DFT results

compound, space group, measured, functional, remark, ΔHf [eV atom⁻¹]
MnPtBi2O8, Cmmm, -, DFT (r2SCAN), doubtful: it includes the strain energy of another functional's geometry, -1.11
V₆RhGa, Pm3̄, -, PET-OMAD-S (machine-learned potential), -, -0.28
Ca₃P₂ (calcium phosphide), P6₃/mmc, "Ca3P2 (phase not stated): formation enthalpy -506 kJ/mol (single crystal, 298 K)", DFT (r2SCAN), doubtful: two programs disagree under PBEsol, -1.21
Co₄AsP₃Se₄, Cm, -, hybrid DFT (HSE06), doubtful: it includes the strain energy of another functional's geometry, -0.46
As₂STe₂, P2/m, -, DFT (LDA), -, -0.09
BiTaO4, Cmc21, -, DFT (PBEsol), -, -2.31
IrPt2PdSi4, Pm, -, DFT (LDA), -, -0.72
ordered Si₀.₁₂₅Ge₀.₈₇₅N₂, R3̄, -, TM, doubtful: it includes the strain energy of another functional's geometry, -0.01
Zr₆FeCu₅, Immm, -, DFT (r2SCAN), -, -0.09
Ag₅Au₂, I4/mmm, -, DFT (PBEsol), -, -0.02
PbSi3C2Ge2, P-4m2, -, hybrid DFT (HSE06), doubtful: it includes the strain energy of another functional's geometry, 0.14
C₂₈H₁₈N₆, P1̄, -, r2SCAN+D3(BJ), -, 0.04
HfVO₄, P4/nmm, -, DFT (r2SCAN), -, -3.05
Zn₂OS, Pmmn, -, DFT (r2SCAN), -, -1.08
ordered Hf₀.₅Ti₀.₅WSi₂, Pmmm, -, AM05, doubtful: it includes the strain energy of another functional's geometry, -0.28
Sc₃C₂, P3̄m1, -, DFT (PBEsol), -, -0.50